Within rev-vdW-DF2, the surface reaction AlH3F_ads → AlH2F_ads + H_ads on IrAl(110), Al/Ir termination (remark: this method missed its lab check; the barrier may be too low, as DFT didn't follow the whole path) is found to have an E_TS − E_IS, with the adsorbed reactant as initial state of 0.19 eV. Fe on the Ga site in IGZO (ZnInGaO4) in R3m, no. 160 was studied in DFT-HSE06 (remark: this method missed its lab check), where its most positive thermodynamically stable charge state equals 1 e and its lowest stable charge state equals 0.00 e. Within r²SCAN+rVV10, the reaction Ge-O + H2 → Ge-H + H-O of one molecule with one Ge-O bond in amorphous GeO2 network (one 1.77 Å bond screened for low saddle-point and product energies, nearest neighbours 4 O for the attacked Ge and 2 Ge for the leaving O, whose bond angle is 114°) (remark: not checked against measurements; a learned potential made the glass) is found to have an energy of the pre-reaction complex relative to the gas-phase molecule and the bare glass of 0.17 eV. CH3 adsorbed on Mo(321) was studied in rev-vdW-DF2, where its smallest bond length between C of the adsorbate and Mo of the surface equals 2.23 angstrom and its r_max(C–H), adsorbate-internal bonds equals 1.13 angstrom. The reaction MoOCl4 → MoOCl2* + Cl* + Cl* (in which further bonds part too, opening one of the surface's Si-O bonds) on dehydrated amorphous SiO2 with 1.4 free OH groups per nm² and strained, exposed Si atoms (supercell area 1.45 nm², p_gas = 10 Pa) was studied in transition-state theory on ωB97M-V//r²SCAN+rVV10 (remark: r2SCAN+rVV10 missed its lab check on sticking probabilities; a lower path may exist; one patch of a glass that a learned potential made; other bonds change too; the slab has a lower form; with estimated vibrations), where its lg(r_net / s⁻¹) per site, competing pathways excluded, T = 150 °C equals 4.2, its lg(r_net / s⁻¹) per site, competing pathways excluded, T = 250 °C equals 4.2, its lg(r_net / s⁻¹) per site, competing pathways excluded, T = 350 °C equals 4.1 and its lg(r_net / s⁻¹) per site, competing pathways excluded, T = 450 °C equals 3.9. Within transition-state theory on HSE06-D3(BJ)//r²SCAN+rVV10, the reaction [C6H5S]* + Mo(CO)6 → [C6H5S]Mo(CO)5* + CO at a full inhibitor layer of benzenethiol (bound by PhSH + OH* → C6H5S* + H2O; 2.7 per nm²) on a-Al2O3 slab with 7.2 surface OH per nm² (supercell area 1.11 nm², p_gas = 10 Pa) (remark: not checked against measurements; from a constrained structure, not a true saddle; one patch of a glass that a learned potential made; the slab has a lower form; with estimated vibrations) is found to have an activation energy of the reaction from the adsorbed state, from the local Arrhenius slope at 250 °C of 1.39 eV, a log10 of the rate constant from the adsorbed state in s⁻¹ at 250 °C of -1.2, a log10(k_rev/s⁻¹) at 250 °C of 5.6 and a log10 of the reactive sticking coefficient at 250 °C of -9.4. The reaction [C4H8O]* + Ru(PhEt)(Et-chd) → [C4H8O]Ru(PhEt)* + Et-chd (Ru(PhEt)(Et-chd) = (1-ethyl-1,4-cyclohexadiene)(ethylbenzene)ruthenium) at a full inhibitor layer of butanal (bound by butanal → C4H8O*; 0.9 per nm²) on a-Si3N4 slab terminated by NH2 (4.3 nm⁻²) and NH (4.3 nm⁻²) (lateral cell area: 1.16 nm²) was studied in HSE06-D3(BJ)//r²SCAN+rVV10 (remark: not checked against measurements; a spectator ligand has slipped on or left its metal; its edge-sharing tetrahedra may be unusually reactive; one patch of a glass that a learned potential made; the slab has a lower form), where its reaction energy to the adsorbed products, relative to the separated reactants equals 1.16 eV and its reaction energy including product desorption, relative to the separated reactants equals 2.11 eV. Me3Al on the unpassivated Pt(111) surface (coverage 0.94 per nm², reacted: split into AlCH3 (on Pt) and 2 × CH3 (on Pt), 2 Al-C bonds opened) was studied in rev-vdW-DF2 (remark: the same calculation in r2SCAN+rVV10 missed its lab check; counts from the monomer, though the vapour can be largely dimers; other products may be lower), where its adsorption energy of the reacted state relative to the gas-phase molecule (negative if exothermic) equals -3.43 eV. The reaction Ru(dmbd)(CO)3 → C9H9O3Ru* + H* (by C-H scission; Ru(dmbd)(CO)3 = tricarbonyl(2,3-dimethylbutadiene)ruthenium) at a full inhibitor layer of 3-hexyne (bound by hexyne → C6H9* + ½ H2; 3.2 per nm²) on clean (0001) surface of ruthenium (supercell area 1.57 nm², p_gas = 10 Pa) was studied in transition-state theory on r²SCAN+rVV10 (remark: not checked against measurements; a product has no bond to the surface, and might desorb; assumes that the H is carried off; the inhibitors move aside, over an unknown barrier; with estimated vibrations), where its lg(r_net / s⁻¹) per site, competing pathways excluded, T = 150 °C equals -22.5, its lg(r_net / s⁻¹) per site, competing pathways excluded, T = 250 °C equals -18.7 and its lg(r_net / s⁻¹) per site, competing pathways excluded, T = 350 °C equals -16.2. Tetrakis(dimethylamido)hafnium adsorbed on a full inhibitor layer of chlorotrimethylsilane (bound by SiMe3Cl + H* → SiC3H9* + HCl; 2.5 per nm²), less one molecule per cell, on amorphous HfO2 with 6.7 OH per nm² (1.19 nm² cell) was studied in ωB97M-V//r²SCAN+rVV10 (remark: not checked against measurements; one patch of a glass that a learned potential made), where its adsorption energy of the intact molecule, negative when bound equals -1.19 eV. Within rev-vdW-DF2, the band of the scissor of BH2 bonded to Ge and Si (one mode per cell) at the reacting site after the step B2H6(g) → BH3* + BH3(g) (at the two atoms of one dimer (bare Si and bare Ge)) on otherwise H-terminated Si(001)-2×1 (lateral cell size 2.4 nm²) (remark: the product may have lower forms) is found to have a harmonic frequency ω of 1034 cm-1. interstitial H in amorphous In-Ga oxide (In:Ga = 2:1) (180-atom sample no. 8) was studied in r²SCAN + transition-state theory (remark: a learned potential made the glass; not checked against measurements), where its ratio of proton to deuteron diffusion coefficients at 100 °C equals 2.1, its ratio of proton to deuteron diffusion coefficients at 200 °C equals 1.9, its ratio of proton to deuteron diffusion coefficients at 300 °C equals 1.8 and its ratio of proton to deuteron diffusion coefficients at 400 °C equals 1.7.